DFT results

formula; space group; case; method; BSE binding energy of the lowest singlet exciton [eV]; singlet–triplet exchange splitting of the lowest exciton [meV]
cubic Ba₂ScSbO₆; Fm3̄m, no. 225; gap: HSE06; the Bethe-Salpeter equation (on r2SCAN's bands); 0.478; 173.8